DFT results

compound, case, functional, mean length of its Ti-N bonds to the surface (before the kick) [Å], mean length of its O-Ti bonds to the surface (before the kick) [Å], Ti-O bond length within the group (before the kick) [Å], summed Bader atomic charges of the moiety before the momentum kick [e], atoms-in-molecules (AIM) charge on the kicked Ti before the impulse [e], average net atomic charge (Bader) per N atom bonded to it before the recoil is applied [e]
"initially bare TiN(100), then modified (N replaced by O: 1.4 per nm²)", "recoil ejection of TiO from the surface, kick along the outward normal to the group TiO as a whole with ligands that it shared with its neighbours, which has 4 Ti-N and 4 O-Ti bonds to the surface and whose Ti lies 0.20 Å below the highest atom, 0.71 nm² cell at 0 K", r2SCAN, 2.06, 2.21, 2.22, 0.34, 1.76, -1.75